| compound | space group | method | magnetization M [μB/atom] |
|---|---|---|---|
| Th2Fe17H3 | R-3m | DFT (r2SCAN) | 1.9 |
| CuHgF4 | I4/mcm | r2SCAN+U | 0.0 |
| PuHgInSb | Pmmm | r2SCAN+rVV10 | 0.0 |
| KCrSn2Br8 | P-1 | r2SCAN+U+rVV10 | 0.2 |
| YMg14Nb | Amm2 | DFT (r2SCAN) | 0.0 |
| AgSeO3 | P21/m | r2SCAN+rVV10 | 0.1 |
| MnZr2TiS6 | R3 | DFT (r2SCAN) | 0.3 |
| Mn2CoIr9 | P4/mmm | DFT (r2SCAN) | 0.0 |
| Zr2Ni9In | P4/mmm | DFT (r2SCAN) | 0.0 |
| Hf6Cr5Si7 | Pnma | DFT (r2SCAN) | 0.0 |
| Sr8Mn3N8 | C2/m | DFT (r2SCAN) | 0.1 |
| EuThTe6 | Amm2 | r2SCAN+rVV10 | 0.8 |
| CrZn2Al8 | C2/m | DFT (r2SCAN) | 0.2 |
| MgNiGeO4 | Imma | r2SCAN+U | 0.0 |
| Ba2GdCu3O7 | Pmmm | DFT (r2SCAN) | 0.0 |
| Nb2MoCr | Imma | DFT (r2SCAN) | 0.1 |
| NaAgFeCl5 | C2/c | r2SCAN+U+rVV10 | 0.0 |
| Ni3CoSe2S2 | Cmm2 | DFT (r2SCAN) | 0.2 |
| Zr3Fe2Cu2P4 | P-3m1 | DFT (r2SCAN) | 0.0 |
| Mg3MnI8 | R-3m | r2SCAN+U+rVV10 | 0.0 |
| Li4CrSiO6 | C2 | r2SCAN+U | 0.2 |
| Ni3Ir2Ga3 | Cmmm | DFT (r2SCAN) | 0.1 |
| V5RhPd4 | P4/mmm | DFT (r2SCAN) | 0.0 |
| Fr4CrPo4 | I-42m | r2SCAN+rVV10 | 0.0 |